First-principles data

HSE06 run on α-quartz GeO2, Y–Y defect pair (Y_Ge–Y_Ge) (remark: Y_Ge–Y_Ge(-2) is lower with its parts further apart; Y_Ge–Y_Ge(-2) may not be converged) finished: metastable double acceptor level (1−/2−) above Ev = 3.14 eV, metastable double acceptor level (1−/2−) below Ec = 2.41 eV